Q: What does r2SCAN, of the electrons alone, at long wavelengths give for Na₂GeBr₄ in Fmm2?
A: The birefringence is 0.076 and the refractive index is 1.942.

Q: What does r2SCAN, of the electrons alone, at long wavelengths give for NaLiZnTe₂ in P3m1?
A: The birefringence is 0.143 and the refractive index is 2.459.

Task: estimate the r2SCAN, of the electrons alone, at long wavelengths result for NaGeP in R3m.
Answer: birefringence 0.710 and refractive index 3.001

Task: estimate the r2SCAN, of the electrons alone, at long wavelengths result for Tl₃In₃TeS₂ in P31m.
Answer: birefringence 0.098 and refractive index 4.356